{"formula": "ferroelectric orthorhombic hafnium dioxide", "case": "F substituting for O neighboring N substituting for O, charge +1, spin 1/2, on the O site with 3 Hf at a mean 2.10 Å and the O site with 3 Hf at a mean 2.10 Å, about C1 symmetry, nucleus: Hf with 1 N at 2.10 Å and 6 O at 2.13 to 2.22 Å, 2.1 Å from the atom with the most spin", "xc": "PBEsol on HSE06 geometries", "remark": "the electron may be partly the host's own; the isotropic part lacks core polarization", "isotropic hyperfine coupling constant of ¹⁷⁷Hf [MHz]": -20.2, "axial part (A∥ − A_iso)/2 of the ¹⁷⁷Hf hyperfine tensor [MHz]": 0.47}